Simulation summary

an O vacancy holding one H in amorphous In-Ga-Zn oxide (In:Ga:Zn = 3:1:2); DD-PBE0 (remark: a learned potential made the glass; not checked against measurements; leaves out sites that trap nothing; some of its traps are shallow in r2SCAN, and may ionise in a larger cell); standard deviation of the (+1/-1) charge transition level over sites: 0.31 eV; std. dev. of ε(+1/-1) across sites, each charge state taken after any hop to lower energy: 0.24 eV
substitutional hydrogen on an oxygen site (H_O) in amorphous In2O3; DD-PBE0 (remark: a learned potential made the glass; not checked against measurements; only 7 of 21 sites gave a value; leaves out sites that trap nothing; some of its traps are shallow in r2SCAN, and may ionise in a larger cell); standard deviation of the (+1/-1) charge transition level over sites: 0.12 eV; std. dev. of ε(+1/-1) across sites, each charge state taken after any hop to lower energy: 0.16 eV
interstitial H in amorphous In-Ga-Zn oxide (In:Ga:Zn = 5:1:6); HISS (remark: a learned potential made the glass; not checked against measurements); RMS deviation of the transition level E(+1/-1) from its site average (only the hydride considered at q = -1): 0.18 eV
H at an interstitial site in amorphous In-Ga oxide (In:Ga = 3:1 at. ratio); HSE06 hybrid DFT (remark: a learned potential made the glass; not checked against measurements; the RPA puts such levels lower in energy; some of its traps are shallow in r2SCAN, and may ionise in a larger cell); standard deviation of the (+1/-1) charge transition level over sites: 0.22 eV; std. dev. of ε(+1/-1) across sites, each charge state taken after any hop to lower energy: 0.19 eV; RMS deviation of the transition level E(+1/-1) from its site average (only the hydride considered at q = -1): 0.20 eV
nitrogen substituting for oxygen in amorphous InGaZnO4; r2SCAN meta-GGA (remark: a learned potential made the glass; not checked against measurements, and a related check on crystals missed); standard deviation of the (+1/-1) charge transition level over sites: 0.22 eV; intersite standard deviation of the height of the (+1/-1) level above the top of the valence band: 0.23 eV
chlorine substituting for oxygen in amorphous Ga2O3; HSE06 hybrid DFT (remark: a learned potential made the glass; not checked against measurements); standard deviation of the (+1/-1) charge transition level over sites: 0.19 eV
an O vacancy holding two H in amorphous In-Zn oxide (In:Zn = 1:5); r2SCAN meta-GGA (remark: a learned potential made the glass; not checked against measurements; the RPA puts such levels lower in energy); standard deviation of the (+2/0) charge transition level over sites: 0.14 eV; std. dev. of ε(+2/0) across sites, each charge state taken after any hop to lower energy: 0.12 eV
a-InGaZnO (In:Ga:Zn = 5:1:3) with one O atom replaced by N; DD-PBE0 (remark: a learned potential made the glass; not checked against measurements, and a related check on crystals missed; a single hole may be bound too weakly); standard deviation of the (+1/0) charge transition level over sites: 0.37 eV; standard deviation of the (0/-1) charge transition level over sites: 0.49 eV; intersite standard deviation of the height of the (+1/0) level above the top of the valence band: 0.33 eV; intersite standard deviation of the height of the (0/-1) level above the top of the valence band: 0.49 eV
a-InGaZnO (In:Ga:Zn = 4:1:1) with one O atom replaced by N; DD-PBE0 (remark: a learned potential made the glass; not checked against measurements, and a related check on crystals missed; a single hole may be bound too weakly); standard deviation of the (+1/0) charge transition level over sites: 0.40 eV; standard deviation of the (0/-1) charge transition level over sites: 0.38 eV; intersite standard deviation of the height of the (+1/0) level above the top of the valence band: 0.43 eV; intersite standard deviation of the height of the (0/-1) level above the top of the valence band: 0.35 eV
V_O in a-In-Ga-Zn-O (In:Ga:Zn = 2:1:2); HSE06 hybrid DFT (remark: a learned potential made the glass; not checked against measurements; the RPA puts such levels lower in energy; leaves out sites that trap nothing; some of its traps are shallow in r2SCAN, and may ionise in a larger cell); standard deviation of the (+2/0) charge transition level over sites: 0.40 eV; std. dev. of ε(+2/0) across sites, each charge state taken after any hop to lower energy: 0.39 eV; site-to-site standard deviation of the ε(+2/0) charge-transition level, both charge states at the same site: 0.29 eV
H_O in a-InZnO (In:Zn = 1:1); HISS (remark: a learned potential made the glass; not checked against measurements; leaves out sites that trap nothing; some of its traps are shallow in r2SCAN, and may ionise in a larger cell); standard deviation of the (+1/-1) charge transition level over sites: 0.40 eV; std. dev. of ε(+1/-1) across sites, each charge state taken after any hop to lower energy: 0.27 eV
V_O filled by two H in amorphous In-Ga-Zn-O, In:Ga:Zn = 4:2:3; DD-PBE0 (remark: a learned potential made the glass; not checked against measurements); standard deviation of the (+2/0) charge transition level over sites: 0.17 eV; std. dev. of ε(+2/0) across sites, each charge state taken after any hop to lower energy: 0.24 eV